Calculated properties

Q: What does r2SCAN+rVV10 give for an unsupported c-ZrO2(111) film (P-43m, 5 cation layers) (at +3% biaxial strain, bare, held to its symmetry) (remark: not checked against measurements; keeps its phase only while its symmetry is held)?
A: The effective coordination number in cation layer 1 (counted from the polarization's positive face) is 6.1, the effective coordination number in cation layer 2 (counted from the polarization's positive face) is 7.0, the effective coordination number in cation layer 3 (counted from the polarization's positive face) is 7.1, the effective coordination number in cation layer 4 (counted from the polarization's positive face) is 7.0 and the effective coordination number in cation layer 5 (counted from the polarization's positive face) is 5.9.

Q: What does LAK on r2SCAN geometries give for a Zn atom (bonded to 4 O; to 5 O without the defect; 2.07 Å from the defect) at an O vacancy holding one H (charge +1; as H on metal; the missing O was bonded to 1 In and 3 Zn; nearest metals Zn at 2.0 Å, Zn at 2.1 Å, Zn at 2.4 Å, In at 2.5 Å and In at 3.0 Å) in amorphous In-Ga-Zn oxide (In:Ga:Zn = 3:1:1) (remark: such values missed their lab check; a learned potential made the glass)?
A: The quadrupole coupling C_Q of ⁶⁷Zn is -18.4 MHz.

Task: estimate the PBEsol ΔSCF on r2SCAN+rVV10 geometries result for a surface Ni atom (bonded to 4 Si, and to Br of the adsorbate; 0.2 Å above the adsorbate-free surface's top heavy atom) beside intact adsorbed HBr on pristine NiSi(010) in the Pnma setting with b as the smallest lattice parameter (at a coverage of 0.89/nm²) (remark: its lab check passed, but had no case like this; the thin slab distorts; the surface is metastable, as it has a lower form; its calibration, in a metal, may not carry over; at best metastable, as a reacted form is lower).
Answer: core-level Ni 2p3/2 binding energy (from the Fermi level, calibrated to one measured line) 852.85 eV

Q: What does r2SCAN+rVV10 give for the etch step *NH + HBr(g) → Br (on 1 Si) + *NH-H (HBr splitting its H-Br bond; once the site has reacted with 1 HBr) on adsorbate-free β-Si3N4(0001) (lateral cell size: 1.50 nm²) (remark: the surface is metastable, as it has a lower form)?
A: The N-H distance at the transition state (a bond that the reaction forms) is 2.07 Å, the Br-H distance at the transition state (a bond that the reaction breaks) is 1.47 Å and the lower bound on the transition state's imaginary frequency is 523 cm-1.

Q: What does r2SCAN-D4//ωB97X-D3(BJ) give for the gas-phase dissociation BHMe2 → BHMe + CH3 (remark: not checked against measurements)?
A: The bond dissociation energy at 0 K is 4.14 eV.

Q: What does HSE06 on r2SCAN geometries give for an In atom (bonded to 5 O; to 6 O without the defect; 2.50 Å from the defect) at an O vacancy holding one H (charge +1; as H on metal; the missing O was bonded to 3 In and 1 Zn; nearest metals Zn at 1.8 Å, In at 2.2 Å, In at 2.3 Å, In at 2.5 Å and In at 3.6 Å) in amorphous In-Ga-Zn-O (In:Ga:Zn = 5:1:3) (remark: such values missed their lab check, which had only other elements; a learned potential made the glass)?
A: The quadrupole coupling C_Q of ¹¹⁵In is 190 MHz.

Task: estimate the rev-vdW-DF2 result for H atom transfer from adsorbed CH3O to the Si-terminated (112) surface of tetragonal WSi2, leaving HCHO* (remark: this method missed its lab check).
Answer: activation barrier from the adsorbed reactant 1.74 eV

Q: What does LAK on r2SCAN geometries give for an O atom (bonded to 1 In and 3 Zn at 2.05 to 2.11 Å) in a-InGaZnO4 obtained at a quenching rate of 270 K ps⁻¹ (non-defective cell, melt-quench realization 7) (remark: such values missed their lab check; a learned potential made the glass)?
A: The quadrupole coupling C_Q of ¹⁷O is -3.70 MHz.

Task: estimate the r2SCAN-D4//ωB97X-D3(BJ) result for gaseous ZnCl2(NCMe) (name: (acetonitrile)dichlorozinc) (remark: not checked against measurements).
Answer: vertical ionization energy 9.71 eV, adiabatic ionization energy 9.32 eV, adiabatic electron affinity (the anion is in loosely held pieces) 1.07 eV and anion vertical detachment energy (the anion is in loosely held pieces) 3.00 eV

Q: What does ωB97M-V//ωB97X-D3(BJ) give for the gas-phase dissociative electron attachment e⁻ + W(tBu)Cl5 → W(tBu)Cl4⁻ + Cl (remark: not checked against measurements; far from the other functionals)?
A: The thermochemical threshold energy at 0 K is -1.38 eV.

Q: What does scalar-relativistic r2SCAN give for the Zn + Tl system (two neutral atoms in free space) (most stable electronic state found within the spin-unrestricted approach)?
A: The expectation value of S² (2.4 Å apart) is 0.76 and the expectation value of S² (2.6 Å apart) is 0.76.

Task: estimate the r2SCAN+rVV10 result for the etch step (*Si)SiH2F → *SiF + SiH2(g) (SiH2 leaving) on Si(111) with one H on each top Si atom (in-plane supercell area: 1.15 nm2) (remark: this method missed its lab check on barriers; the products lie above the transition state; the saddle covers only part of the step).
Answer: activation barrier 2.56 eV